DFT results

Crystal, Symmetry, Method, DOS at the Fermi level [per eV per atom]
ScPd3Au4, Immm, DFT-r2SCAN, 0.40